Simulation summary

cubic aluminum arsenide, substitutional scandium impurity at the aluminum site, charge 0, atom: As with 3 Al at 2.44 to 2.45 Å and 1 Sc at 2.60 Å, 2.6 Å from the defect by r²SCAN -> ground-state Bader charge of As -1.92 e, defect-induced change in the Bader charge on arsenic 0.07 e
CuAu-type In₀.₅Ga₀.₅As, substitutional beryllium impurity at the gallium site complexed with a substitutional sulfur impurity at the arsenic site, q = 0, mostly random alloy modeled by alternating In/Ga (001) layers by r²SCAN -> avg. Bader charge (2 As sites, 2.9 Å from defect center) -0.94 e, QTAIM charge of a single As atom 3.0 Å away from the defect centre -0.94 e, QTAIM charge of a single Ga atom 3.2 Å away from the defect centre 0.76 e, avg. Bader charge (2 In sites, 3.2 Å from defect center) 0.79 e, avg. Bader charge (2 As sites, 4.2 Å from defect center) -0.69 e, avg. Bader charge (4 In sites, 4.3 Å from defect center) 0.70 e
zinc blende gallium arsenide, gallium-on-arsenic antisite complexed with the hydrogen interstitial, charge -1, atom: As with 4 Ga at 2.42 to 2.45 Å, 3.9 Å from the defect by r²SCAN -> ground-state Bader charge of As -0.67 e, defect-induced change in the Bader charge on arsenic 0.00 e
bare InAs(110), surface As atom (bonded to 3 In, and to Ti of the adsorbate; 0.4 Å below the adsorbate-free surface's top heavy atom) beside the adsorbed product of the step TiCl4 → TiCl3* + Cl*, coverage 0.64 per nm² by r²SCAN on r²SCAN+rVV10 geometries (remark: the product may have lower forms) -> Bader charge on As in the ground state -0.89 e, net Bader charge of the core-ionized arsenic atom, core-hole charge included -0.87 e